Simulation summary

When a surface Mo atom (bonded to H and 10 Mo, and to 2 C of the adsorbate; 0.1 Å above the adsorbate-free surface's top heavy atom; one of 2 alike) beside the adsorbed product of the step ZnEt* → Zn* + Et* (earlier: ZnEt2 dissociates at its bond to Et) on bare Mo(110) surface (coverage 0.89 × 10¹⁴ cm⁻²) is calculated with RPBE ΔSCF on r2SCAN+rVV10 geometries (remark: its lab check passed, but had no case like this; the product may have lower forms), the E_B(Mo 3d5/2) (E_F = 0, calibrated to one experimental line) is 227.86 eV and the ΔE_B(Mo 3d5/2) relative to the substrate line is -0.04 eV.